Formula, Space group, Case, Functional, Remark, Result
RbPbCl3 (rubidium lead trichloride), R-3, -, G0W0+BSE, -, Eb (lowest direct exciton) 1.231 eV; n at 589 nm including e–h interaction 1.834
MgCu2GeS2Se2, C2, -, MACE-MPA-0 (machine-learned potential), without LO-TO splitting, maximum zone-center phonon frequency (no LO-TO splitting) 317 cm-1
ReCaSb2, P4/nmm, -, WC, -, density of states within about 0.2 eV of the Fermi energy 0.648 states/eV per atom
FeGe2SeTe2, C2/m, -, GGA-PBEsol, doubtful: the cell's symmetry or starting geometry may have kept it from a lower structure, total magnetic moment per atom 0.00 μB per atom
Li2PbNb2O7, I4/mmm, -, SCAN, -, E_f -2.49 eV atom⁻¹
TaGeSe2, P6_3/mmc, -, SevenNet-l3i5 (machine-learned potential), -, mean atomic volume 22.2 Å^3/atom
BeCd3SSe3, P3m1, -, GGA-PBEsol, -, E_f -0.52 eV atom⁻¹
Co2C (dicobalt carbide), Pnnm, -, LDA, -, density of states within about 0.2 eV of the Fermi energy 0.924 states/eV per atom
AlSc4AgSe8, P-42m, "+2.4% uniaxial strain along [100], other dimensions held", HSE, -, computed lowest direct band-gap energy E_dir 2.616 eV; strain energy per atom 1.459 meV atom⁻¹; axial stress under uniaxial loading (tensile positive) 0.739 GPa
Sb3Se4, R-3m, "-3.6% uniaxial strain along [11-20], other dimensions held", r²SCAN+D3(BJ), -, density of states within about 0.2 eV of the Fermi energy 0.400 states/eV per atom; strain energy per atom 5.708 meV atom⁻¹; axial stress under uniaxial loading (tensile positive) -1.778 GPa
VCsSb, P4/nmm, -, PBEsol+DMFT, -, long-time d-shell moment in the paramagnet (maximum over sites) 1.297 μB; largest instantaneous d-shell magnetic moment 2.289 μB; quasiparticle mass renormalization 2.438
NiPd2, C2/m, at 16 GPa, PBEsol+DMFT, -, long-time d-shell moment in the paramagnet (maximum over sites) 0.615 μB; largest instantaneous d-shell magnetic moment 1.058 μB; quasiparticle mass renormalization 1.993
AuAgBa4O6, Cmcm, at 15 GPa, r²SCAN, -, harmonic average of the effective mass of holes over crystal directions 0.645 mₑ
K2MnF4 (potassium tetrafluoromanganate(II)), I4/mmm, -, SevenNet-0 (machine-learned potential), -, elastic tensor component C44 9.20 GPa; isotropic Poisson ratio (VRH) 0.317; longitudinal sound velocity vl (polycrystalline) 4.433 km s⁻¹; transverse wave speed cT in a polycrystalline solid 2.295 km s⁻¹; Debye temperature ΘD from the average sound velocity 295.5 K
MgInBr3, Pnma, -, MACE-MPA-0 (machine-learned potential), -, E_f -1.31 eV atom⁻¹
SrCa2MoN4, Pmn21, -, r²SCAN, -, mean atomic volume 17.5 Å^3/atom